An O atom (bonded to 1 In, 1 Ga and 2 Zn; 3.12 Å from the defect) at interstitial H (charge -1; as H on metal; nearest metals Zn at 1.6 Å, Zn at 1.8 Å, In at 2.7 Å, In at 2.7 Å and Zn at 3.2 Å) in amorphous InGaZnO4 was studied in LAK on r²SCAN geometries (remark: such values missed their lab check; a learned potential made the glass; usually not the lowest form at this charge; includes a lasting rearrangement of the glass), where its ¹⁷O quadrupole coupling constant (C_Q) equals -2.86 MHz.